Computed values

Cd3Cr2Si4O14 in C2 / r²SCAN / maximum atom-resolved spin moment 2.790 μB
rhombohedral Ni₃PdF₈ in R3̄, no. 148 / PBE+U / maximum atom-resolved spin moment 1.840 μB
CdMnS2 in C2/m, +3% biaxial strain in the (001) plane / PBEsol / maximum atom-resolved spin moment 4.138 μB
trigonal SnVSe₄ in P3̄m1, no. 164 / HSE06 / maximum atom-resolved spin moment 1.334 μB